[TASK] N vacancy decorated with 2 H atoms in the interfacial region of Si3N4 on the polar faces of GaN, 6.0 Å deep in GaN, interface 2, N-face (000-1) GaN/Si3N4 (remark: one site in one model; shallow levels aren't counted; its depth differs with its charge): thermodynamically stable charge state for EF at the GaN valence band maximum = 3 e, lowest-energy charge state with the Fermi level at the GaN CBM = -1 e
[r²SCAN+rVV10] vitreous Ga2O3, one Kr atom, lowest-energy interstitial site of one cell, centre 2.38 Å from the nearest pristine host atom, shortest contact with the host Kr···O 2.68 Å, static configuration (remark: a learned potential made the glass): Kr Bader charge = 0.01 e, maximum displacement magnitude among the glass matrix atoms = 0.52 Å, energy cost of deforming the glass = 0.46 eV
[r²SCAN+rVV10 with PBEsol's Born charges and ε∞] rutile cell of 16 TiO2 formula units in which 1 Pb and 2 Ta occupy Ti sites, most stable configuration found, fully relaxed cell, P1 symmetry, parent rutile axes a ≤ b, monodomain response at 0 K and fixed strain (remark: this method missed its lab check; the rutile cell can't hold a distortion that may lower it; the cell is polar, so this may be a frozen ferroelectric's response; the gap is narrow, which makes responses unsure; undoped rutile TiO2 comes out much too soft): smallest principal component of the static permittivity tensor = 78.3, median eigenvalue of the static permittivity tensor εs = 208, maximum principal static relative permittivity = 321
[r²SCAN molecular dynamics] fluorinated bixbyite In2O3(111), with 10.1 F per nm², recoil ejection of F from the surface, kick along the outward normal to the F atom, which has 1 F-In bond to the surface and is outermost, 1.78 nm² cell at 0 K, one trajectory after a recoil of 4.362 eV: E_kin,⊥ of the F atom at 8.41 fs = 3.29 eV, E_kin,⊥ of the F atom at 18.72 fs = 1.99 eV, E_kin,⊥ of the F atom at 31.9 fs = 1.23 eV, E_kin,⊥ of the F atom at 45.11 fs = 0.93 eV, E_kin,⊥ of the F atom at 62.72 fs = 0.77 eV
[HSE] wurtzite AlN in P63mc, Si on Al's site next to a vacancy of N, charge +1, spin 1/2, about Cs symmetry, nucleus: Al with 3 N at 1.88 to 1.90 Å, 3.19 Å from the atom with the most spin, mean of 2 alike (remark: the isotropic part lacks core polarization): smallest-magnitude principal component of A(²⁷Al) = 77.4 MHz, principal ²⁷Al hyperfine coupling of second-largest magnitude = 79.8 MHz, ²⁷Al principal hyperfine constant Aii (largest in magnitude) = 102 MHz
[r²SCAN] hexagonal SiC in P63mc, W_Si at an a-type edge threading dislocation, 4H form, slip vector 1/3⟨11-20⟩ on (1-100), line sense along [0001], best core structure found by energy, defect repeat distance along the line 10.1 Å (remark: not checked against measurements): Fermi level above the bulk VBM at which the defect at the core changes between charge states +1 and 0 = 0.92 eV, Fermi level above the bulk VBM at which the defect at the core changes between charge states 0 and -1 = 1.27 eV, charge transition level ε(+2/+1) in the bulk, relative to the VBM = 0.76 eV, charge transition level ε(+1/0) in the bulk, relative to the VBM = 1.33 eV
[rev-vdW-DF2] amorphous SiO2 slab bearing 4.1 OH per square nanometer of surface, band of the O-H stretch of hydrogen-bonded OH bonded to Si (the 3rd highest in wavenumber of 3 such; one mode per cell) at the reacting site after the step O-H* + SiMe3(NEt2) → O-SiMe2(NEt2)* + CH4, slab model with a cell area of 1.5 nm² (remark: not checked against measurements; one small patch, and a learned potential made the glass; the product may have lower forms): integrated IR absorption intensity per cell, polarised along the surface normal = 240 km/mol
[r²SCAN] Ga at the coincidence interface of Mo(110) with O-terminated α-quartz SiO2(0001), substituting on the most compressed Mo site, one solute atom per 1.19 nm², matched at 17:6 surface cells, rotated by 4.7°, SiO2 strained by -0.9% and -4.3% (remark: not checked against measurements; an idealized interface, with no sites tried inside the SiO2; the partner has distorted): segregation energy ΔE_seg from a bulk Mo substitutional site (negative if bound) = 0.16 eV
[ωB97M-V/C-PCM//B3LYP-D4] the aqueous cleavage of the Si-H bond of SiH(GeH3)F-H (a cluster model of SiGe) by OH⁻, 3 further explicit waters, etchant at 1 mol/L, associative path (remark: this method missed its lab check; rough, as its top isn't a saddle): Gibbs energy of activation at 25 °C taken as the largest increase from the reactants or any preceding minimum = 50.3 kJ/mol, base-10 logarithm of the per-bond Eyring rate in s⁻¹ at 25 °C and an etchant concentration of 1 mol L⁻¹ = 4.0
[rev-vdW-DF2//r²SCAN+rVV10] (001)-(2×1) surface of Ge, clean away from the reaction site, reaction CH3* → CH2* + H* (decomposition of an adsorbed fragment; the group's H moves to a surface Ge atom that is bonded to its site, and its C atom bonds to a surface Ge atom that is bonded to its site) at neighbouring atoms of two dimers in one row (Ge-CH3 and Ge-H), 2.56 nm² simulation cell (remark: not checked against measurements): reaction energy (negative = exothermic) = 0.58 eV
[r²SCAN+rVV10//rev-vdW-DF2] CH3CHOH* on I-precovered Mo(110), 5.3 I nm⁻², periodic surface cell of 1.12 square nanometres (remark: the same calculation in rev-vdW-DF2 missed its lab check on clean surfaces; the layer rearranges into a higher form than its reference, and a lower one may exist): formation energy relative to CH4(g), H2O(g) and H2(g) = 1.97 eV, adsorption energy penalty vs. the clean surface (positive = weaker binding) = 0.93 eV
[r²SCAN+rVV10] a single F adatom on bare CoSi2(111), ending in a Si-Co-Si trilayer (remark: this method missed its lab check on barriers): Ed (hopping, easiest direction) = 1.294 eV